crystal, space group, system, method, remark, result
orthorhombic RbCuO₂, Cmcm, on the lattice of CsCuO2, r²SCAN, -, average distance from each atom to its closest neighbor 2.091 angstrom; average distance from the Rb site to its 6 nearest neighbors 3.078 angstrom
YMgLaAg, F-43m, -, PET-MAD-S 1.6 (machine-learned potential), -, Hill shear modulus 18.39 GPa; polycrystalline Young's modulus (Hill) 48.41 GPa; C11 56.16 GPa; C12 37.81 GPa; C44 29.20 GPa; Poisson's ratio νH in the Hill approximation 0.316
orthorhombic PdO₂F, C222₁, -, HSE06, -, cell volume per atom 12 Å^3/atom
tetragonal ordered MgS₀.₈Te₀.₂, I4̄m2, +1.5% biaxial strain in the (001) plane, r²SCAN, -, cell volume per atom 25 Å^3/atom
cubic Ti₃Sn, Pm3̄m, -, r²SCAN, without LO-TO splitting, highest Γ-point phonon frequency 249 1/cm
BaSr2CaO4, Cmmm, -, PBEsol, -, Hill shear modulus 53.93 GPa; polycrystalline Young's modulus (Hill) 135.4 GPa; frequency of the highest optical mode at Γ in the computed cell 427.6 1/cm; enthalpy of mixing ΔH_mix from the Cmmm end members BaSr₃O₄ and BaCa₃O₄ -3.396 meV atom⁻¹; Poisson's ratio νH in the Hill approximation 0.255; polycrystalline longitudinal elastic wave velocity vl 5.655 km s⁻¹
Cu2GaGe3, P-4m2, -, HSE06, -, theoretical band gap Eg 0.0 eV
TiV2Co6Sn3, Immm, at 4 GPa, PBEsol, -, theoretical band gap Eg 0.0 eV
RuCu8, I4/mmm, -, OFR2, -, electronic DOS in a window of about ±0.2 eV centered on the Fermi energy 0.685 states/eV per atom
trigonal LaAgCdSb₂, P3m1, -, PET-OMAD-S (machine-learned potential), -, cell volume per atom 28 Å^3/atom
NaCaLaF6, P3, -1% biaxial strain in the (0001) plane, PBEsol, -, theoretical minimum direct energy gap 6.770 eV
FeB-type hafnium monosilicide, -, at 5 GPa, r2SCAN-L, -, theoretical band gap Eg 0.0 eV